{"compound": "wurtzite aluminum nitride", "system": "aluminum-site iridium (IrAl), charge +1, spin 1/2, about C1 symmetry, nucleus: Al with 4 N at 1.87 to 1.88 Å, 3.25 Å from the atom with the most spin", "method": "PBEsol on HSE06 geometries", "remark": "the isotropic part lacks core polarization", "isotropic ²⁷Al hyperfine coupling a [MHz]": 22.5, "axial ²⁷Al hyperfine coupling b (A∥ = a + 2b) [MHz]": 2.17}
{"compound": "diamond (carbon)", "system": "complex of a substitutional aluminum atom and a substitutional boron atom (AlC–BC), charge -1, spin 1/2, about C3v symmetry, nucleus: Al with 3 C at 1.78 Å and 1 B at 1.86 Å, part of the defect, 1.86 Å from the atom with the most spin", "method": "r2SCAN on HSE06 geometries", "remark": "the isotropic part lacks core polarization", "isotropic ²⁷Al hyperfine coupling a [MHz]": 189, "axial ²⁷Al hyperfine coupling b (A∥ = a + 2b) [MHz]": 48.9}
{"compound": "hafnium silicate (HfSiO4)", "space_group": "I4_1/amd", "system": "complex of silicon-site aluminum and oxygen-site nitrogen (AlSi–NO), charge +1, spin 1/2, about C1 symmetry, nucleus: Al with 3 O at 1.69 to 1.71 Å and 1 N at 1.94 Å, part of the defect, 1.94 Å from the atom with the most spin", "method": "PBEsol on HSE06 geometries", "remark": "this charge is never the stable one; the isotropic part lacks core polarization", "isotropic ²⁷Al hyperfine coupling a [MHz]": -17.6, "axial ²⁷Al hyperfine coupling b (A∥ = a + 2b) [MHz]": 0.59}
{"compound": "α-Al2O3", "space_group": "R-3c", "system": "C on O's site next to Ge on Al's site, charge 0, spin 1/2, about C1 symmetry, nucleus: Al with 5 O at 1.88 to 2.03 Å and 1 C at 1.91 Å, 1.91 Å from the atom with the most spin", "method": "DD-PBE0 on HSE06 geometries", "remark": "the isotropic part lacks core polarization", "isotropic ²⁷Al hyperfine coupling a [MHz]": -24.6, "axial ²⁷Al hyperfine coupling b (A∥ = a + 2b) [MHz]": 2.26}
{"compound": "rutile germanium dioxide", "space_group": "P4_2/mnm", "system": "complex of germanium-site aluminum and germanium-site aluminum (AlGe–AlGe), charge 0, spin 1, about Cs symmetry, nucleus: Al with 6 O at 1.85 to 2.02 Å, part of the defect, 2.02 Å from the atom with the most spin", "method": "PBEsol on HSE06 geometries", "remark": "not a gapped ground state in this method; the isotropic part lacks core polarization", "isotropic ²⁷Al hyperfine coupling a [MHz]": -6.31, "axial ²⁷Al hyperfine coupling b (A∥ = a + 2b) [MHz]": 0.24}
{"compound": "HZO (HfZrO4)", "space_group": "Pc", "system": "complex of zirconium-site aluminum and hafnium-site yttrium (AlZr–YHf), polar orthorhombic phase, Hf and Zr in alternate (001) planes, charge -1, spin 1/2, about C1 symmetry, nucleus: Al with 6 O at 1.92 to 2.01 Å, part of the defect, 1.92 Å from the atom with the most spin", "method": "PBEsol on HSE06 geometries", "remark": "this charge is never the stable one; the isotropic part lacks core polarization", "isotropic ²⁷Al hyperfine coupling a [MHz]": -23.5, "axial ²⁷Al hyperfine coupling b (A∥ = a + 2b) [MHz]": 0.82}
{"compound": "h-BN", "space_group": "P63/mmc", "system": "Al on B's site next to N on B's site, at the measured lattice, charge -1, spin 1/2, about C1 symmetry, nucleus: Al with 3 N at 1.80 Å, part of the defect, 2.41 Å from the atom with the most spin", "method": "r2SCAN on HSE06 geometries", "remark": "this charge is never the stable one; a lower, rearranged state exists; the isotropic part lacks core polarization", "isotropic ²⁷Al hyperfine coupling a [MHz]": 413, "axial ²⁷Al hyperfine coupling b (A∥ = a + 2b) [MHz]": 28.7}
{"compound": "4H-silicon carbide", "system": "complex of silicon-site aluminum and silicon-site germanium (AlSi–GeSi), 4H polytype, charge 0, spin 1/2, on the hexagonal site of Si and the hexagonal site of Si, about C1 symmetry, nucleus: Al with 4 C at 1.96 to 2.01 Å, part of the defect, 2.01 Å from the atom with the most spin", "method": "HSE", "remark": "probably depends on the cell's size; the isotropic part lacks core polarization", "isotropic ²⁷Al hyperfine coupling a [MHz]": -32.9, "axial ²⁷Al hyperfine coupling b (A∥ = a + 2b) [MHz]": 7.59}